First-principles data

tetragonal Cs2BaSrBi2 in P-4m2, #115 by r2SCAN+rVV10 => ΔE_mix vs. P4/nmm CsSrBi and P4/nmm CsBaBi 8.132 meV/atom
orthorhombic Fe2Zn2OS3 in C222, #21 by PBEsol+DMFT => largest lasting magnetic moment of any d shell in the paramagnetic regime 2.231 μB, largest instantaneous d-shell magnetic moment 2.611 μB